1. loss of O⁻ from ReOF<sub>5</sub> on gas-phase electron attachment to leave neutral ReF<sub>5</sub>: r2SCAN-D4//ωB97X-D3(BJ) (remark: not checked against measurements) minimum energy thermochemically required for the reaction at 0 K 4.10 eV
2. the gas-phase dissociative electron attachment e⁻ + SnMe2(OMe) → SnMe(OMe)⁻ + CH3: PBE0-D3(BJ)//ωB97X-D3(BJ) (remark: not checked against measurements) minimum energy thermochemically required for the reaction at 0 K 0.56 eV
3. the gas-phase dissociative electron attachment e⁻ + Mg(NMe2)(OH) → Mg(NMe2)⁻ + OH: ωB97M-V//ωB97X-D3(BJ) (remark: not checked against measurements) minimum energy thermochemically required for the reaction at 0 K 3.49 eV
4. gas-phase dissociative ionization e⁻ + MoCl(OMe) → Mo(OMe)⁺ + Cl + 2 e⁻: r2SCAN-D4//ωB97X-D3(BJ) (remark: not checked against measurements) minimum energy thermochemically required for the reaction at 0 K 11.49 eV
5. gas-phase dissociative ionization e⁻ + GeMe3(StBu) → GeMe2(StBu) + CH3⁺ + 2 e⁻: ωB97M-V//ωB97X-D3(BJ) (remark: not checked against measurements) minimum energy thermochemically required for the reaction at 0 K 13.04 eV
6. gas-phase ion-pair formation e⁻ + ZnMe(NEt2) → ZnMe⁻ + NEt2⁺ (rearranged) + e⁻: PBE0-D3(BJ)//ωB97X-D3(BJ) (remark: not checked against measurements) minimum energy thermochemically required for the reaction at 0 K 7.32 eV
7. dissociative ionization of gaseous CoBr(CO)<sub>2</sub> by electron impact to give CoBr(CO) + CO⁺ + 2 e⁻: PBE0-D3(BJ)//ωB97X-D3(BJ) (remark: not checked against measurements) minimum energy thermochemically required for the reaction at 0 K 14.99 eV
8. gas-phase dissociative electron attachment e⁻ + PCl2(OtBu) → PCl(OtBu) + Cl⁻: r2SCAN-D4//ωB97X-D3(BJ) (remark: not checked against measurements) minimum energy thermochemically required for the reaction at 0 K -0.14 eV
9. gas-phase dissociative electron attachment e⁻ + 4-FC6H4NH2 → C6H6N⁻ (SMILES Nc1cc[c]cc1) + F, parent molecule: 4-fluoroaniline: r2SCAN-D4//ωB97X-D3(BJ) (remark: not checked against measurements) minimum energy thermochemically required for the reaction at 0 K 4.54 eV
10. the gas-phase dissociative electron attachment e⁻ + HCN → CN⁻ + H, parent molecule: hydrogen cyanide: PBE0-D3(BJ)//ωB97X-D3(BJ) (remark: not checked against measurements) minimum energy thermochemically required for the reaction at 0 K 1.53 eV
11. gas-phase dissociative electron attachment e⁻ + GeMe2F2 → GeMe2F + F⁻: PBE0-D3(BJ)//ωB97X-D3(BJ) (remark: not checked against measurements) minimum energy thermochemically required for the reaction at 0 K 2.34 eV
12. gas-phase fragmentation of GeCl<sub>3</sub>(OAc) into separated OAc⁺ (isomerized) and GeCl<sub>3</sub>⁻ ions by inelastic electron scattering: B2GP-PLYP-D3(BJ)//ωB97X-D3(BJ) (remark: not checked against measurements) minimum energy thermochemically required for the reaction at 0 K 7.61 eV